First-principles data

substrate-free Hf0.5Zr0.5O2 film 6 cation layers thick, cut parallel to the (-111) plane of the monoclinic P21/c crystal, Hf and Zr in alternate planes, bare, doped with 1 Mg for Hf and 1 O vacancy per 44 Å² cell, dopants in the outermost cation layer by r²SCAN on r²SCAN+rVV10 geometries (remark: not checked against measurements) -> solution energy (taking up rock-salt MgO and giving off monoclinic HfO2) 0.309 eV per Mg, change on doping in the vacuum-level step (face near the dopants minus far face) -0.25 eV
a free-standing (110) film of 6 cation layers cut from rutile (P42/mnm) TiO2, 2×1 cell, bare, doped with 1 Mg for Ti and 1 O vacancy per 38 Å² cell, dopants in the second cation layer by one-shot HSE06 on r²SCAN+rVV10 orbitals and geometries (remark: not checked against measurements) -> solution energy (taking up rock-salt MgO and giving off rutile TiO2) 1.458 eV per Mg